## SrPd2P2 (I4/mmm)
DFT (PBEsol) results
phonon-limited resistivity at 300 K along the best direction: 11.88 μΩ cm
ratio of the highest to the lowest resistivity by direction: 2.44
phonon-limited resistivity at 77 K by Ziman's formula: 3.45 μΩ cm
rise of the phonon-limited resistivity with temperature at 300 K: 0.36 % per K
Drude lifetime of the electrons at 300 K: 10.1 fs
plasma energy in PBEsol: 4.97 eV